First-principles data

bare (010) surface of NiSi (space group Pnma, b < a and b < c), surface Ni atom (bonded to 5 Si, and to As of the adsorbate; 0.1 Å below the adsorbate-free surface's top heavy atom) beside reacted AsH3 (split into AsH (on Ni and Si) and 2 × H (on Si)), coverage 0.89 per nm² / PBEsol ΔSCF on r²SCAN+rVV10 geometries (remark: its lab check passed, but had no case like this; the thin slab distorts; the surface is metastable, as it has a lower form; other products may be lower) / core-level Ni 2p3/2 binding-energy shift (relative to the substrate's own line): -0.54 eV